Calculated properties

When tetragonal SnBe₂GeP₄ [I4̄] is calculated with r²SCAN+rVV10, the bulk modulus B is 86 GPa.
We ran rev-vdW-DF2 on CaAg2Se2 [P-3m1] and found that its crystal density is 6.00 g/cm3 and its signed distance to the hull of all other phases (positive above) is 28 meV per atom.
We ran HSE06 on monoclinic Zn₃TeS₂ [Cc] and found that its ΔEf is -0.81 eV/atom.
When niobium indium carbide MAX phase is calculated with r2SCAN, the shear modulus μ is 104 GPa and the Young's modulus E is 260 GPa.
We ran r2SCAN on MgZr2Ag [P4mm] and found that its computed band gap is 0.00 eV.
We ran PBEsol on rhombohedral Pd₂Ca₃ [R3̄] and found that its crystal density is 4.43 g/cm3, its signed distance to the hull of all other phases (positive above) is -14 meV per atom and its N(EF) is 0.39 per eV per atom.
When hexagonal AlNi₁₂V₃ [P6̄m2] is calculated with r2SCAN, the bulk modulus B is 228 GPa.
We ran r2SCAN on triclinic Fe₃Ba₃N₅ (111̄) [P1̄] and found that its surface energy is 0.65 J m⁻².
When cubic Al₂PdLi (221) [Fm3̄m] is calculated with PBEsol, the surface energy is 1.33 J m⁻².
When the (113) surface of Sr3Bi4 [Cmcm] is calculated with r2SCAN, the E_vac − EF is 3.69 eV.
We ran r²SCAN+rVV10 on tetragonal PbTl₄Se₃ [I4/mcm] and found that its ΔEf is -0.48 eV/atom.
We ran r2SCAN on Er2Mo3Si4 [P21/c] and found that its bulk modulus B is 169 GPa.
We ran r2SCAN on triclinic Cu₃WSi₈P₁₂ [P1] and found that its crystal density is 3.71 g/cm3, its signed distance to the hull of all other phases (positive above) is 124 meV per atom, its E_coh per atom is 4.22 eV/atom and its N(EF) is 0.23 per eV per atom.
We ran HSEsol on Mg8Sn7CAs16 [I-4] and found that its crystal density is 4.52 g/cm3 and its signed distance to the hull of all other phases (positive above) is 112 meV per atom.
When the (110) surface of BaSrZrSnO6 [P4/nmm] is calculated with r²SCAN+rVV10, the surface energy is 1.35 J m⁻².
When tetragonal CdPr₂Si₂ (201) [P4/mbm] is calculated with r2SCAN, the surface energy is 1.06 J m⁻².